Calculated properties

* monoclinic HfO2, complex formed by a nitrogen interstitial and a nitrogen interstitial, charge +2, at a 3-fold site of O, C1 symmetry, local vibrational mode: the 3rd highest of 4: RPBE at r2SCAN's lattice (remark: its lab check passed, but had no case like this) ν_harm 1040 cm⁻¹
* COH adsorbed on Al/Sc-terminated Al3Sc(111): rev-vdW-DF2 Bader net charge Q_ads -1.74 e, ΔΦ upon adsorption (1 adsorbate per 1.16 nm²) -0.11 eV, wavenumber of the stiffest harmonic adsorbate mode 3549 cm⁻¹